DFT results

At the r²SCAN+rVV10 level, the (100) face of iridium shows a first moment of the d-projected DOS of top-layer Ir, relative to the Fermi level of -2.19 eV.
At the PBEsol level, Rh(111) with Ir in a quarter of its top layer (remark: the added element's arrangement is assumed) shows a first moment of the d-projected DOS of top-layer Ir, relative to the Fermi level of -2.11 eV and a first moment of the d-projected DOS of top-layer Rh, relative to the Fermi level of -1.92 eV.